{"formula": "Re-doped Σ5 (210)[001] symmetric tilt grain boundary of bcc Mo", "case": "one segregated atom for every 0.89 nm² of boundary", "xc": "r²SCAN", "remark": "this method missed its lab check", "solute binding energy at the most stable site relative to a substitutional site in bulk Mo, negative if bound [eV]": -0.31}